compound & space group & case & functional & density of states within about 0.4 eV of the Fermi level [states/eV per atom] \\
\hline
CuHf$_4$Pd & Cmmm & neutral Cu vacancy, supercell of 36 atoms & HSE06 hybrid DFT & 0.526 \\